Calculations on scandium(III) selenide [No. 71] with r²SCAN yield a formation energy from the elements of -1.48 eV per atom.
With BEEF-vdW, we obtain for TiPt3Ag2 [No. 65] a formation energy from the elements of -0.37 eV per atom.
Calculations on Zr4Ag [No. 12] with OFR2 (remark: doubtful: it includes the strain energy of another functional's geometry) yield a formation energy from the elements of 0.00 eV per atom.
With MS1, we obtain for TiRhCoSn [No. 160] (remark: doubtful: it includes the strain energy of another functional's geometry) a formation energy from the elements of -0.73 eV per atom.
With r²SCAN, we obtain for Ni4In5 [No. 139] a formation energy from the elements of 0.23 eV per atom.
Calculations on GaSH [P1] with mBEEF (remark: doubtful: it includes the strain energy of another functional's geometry) yield a formation energy from the elements of -0.49 eV per atom.
With rVV10, we obtain for C4H10N4O2 [No. 14] a formation energy from the elements of -0.25 eV per atom.
With GGA-PBEsol, we obtain for Na2InGaTe4 [No. 121] a formation energy from the elements of -0.48 eV per atom.
With SevenNet-0 (machine-learned potential), we obtain for AgAu3Al4O8 [No. 166] a formation energy from the elements of -1.94 eV per atom.
Calculations on Ni5Ag2Sn [I4/mmm] with SevenNet-0 (machine-learned potential) yield a formation energy from the elements of 0.03 eV per atom.
With GGA-PBEsol, we obtain for InAl3P3Sb [No. 25] a formation energy from the elements of -0.33 eV per atom.
With PET-MAD-S 1.6 (machine-learned potential), we obtain for GaSc3N3As [No. 156] a formation energy from the elements of -1.22 eV per atom.
With RPA@r²SCAN, we obtain for ZnB2SiO6 [No. 148] a formation energy from the elements of -2.53 eV per atom.
Calculations on Lu4Sc2CoO12 [P1] with r²SCAN yield a formation energy from the elements of -3.14 eV per atom.
Calculations on Ca3Hf2Te7 [No. 139] with GGA-PBEsol yield a formation energy from the elements of -0.87 eV per atom.
Calculations on W2TiTa2C5 [No. 160] with GGA-PBEsol yield a formation energy from the elements of -0.42 eV per atom.
Calculations on Ge4SiC3 [No. 187] with rev-vdW-DF2 yield a formation energy from the elements of 1.24 eV per atom.
Calculations on Hg2Be2SeTe3 [No. 156] with GGA-PBEsol yield a formation energy from the elements of -0.18 eV per atom.
Calculations on MgNi2Al [P63/mmc] with SCAN yield a formation energy from the elements of -0.38 eV per atom.
Calculations on Pd4Au5 [No. 12] with MS-PBEl yield a formation energy from the elements of -0.09 eV per atom.
Calculations on Hf5Ga2B3 [No. 166] with r²SCAN yield a formation energy from the elements of -0.50 eV per atom.
With PET-OMat-S (machine-learned potential), we obtain for USn [P4/mmm] (remark: doubtful: it relaxed to a cell whose proportions differ from the given one's by over 8%) a formation energy from the elements of 0.06 eV per atom.
With HSE, we obtain for Ag2HgSiS3Te [No. 8] a formation energy from the elements of -0.35 eV per atom.
Calculations on Ge3Si2C3 [No. 42] with vdW-DF2 yield a formation energy from the elements of 0.36 eV per atom.